Simulation summary

When Ta substituting for Zr (8-fold site) in Zr5NiSb3 [P63/mcm] (1 in 20) is calculated with r2SCAN, the length of lattice vector a is 8.592 Å, the lattice constant c is 5.767 Å, the average nearest-neighbor distance at the 8-coordinate dopant site is 2.963 Å and the change in average atomic volume is -0.810 %.
We ran r2SCAN+D3(BJ)-ATM on the (010) surface of SrLaAgSTe2 [Cmcm] (14.4 Å film) and found that its CBM depth below vacuum is 2.39 eV.
When RuCu5 [Pm] is calculated with r2SCAN, the Debye temperature ΘD from the average sound velocity is 364.8 K.
We ran PBEsol on a neutral La vacancy defect (VLa) in Al₄GaAg₃La₂ [P4̄m2, no. 115] (relative to the pure elements, supercell of 30 atoms) and found that its formation energy E_f is 4.15 eV.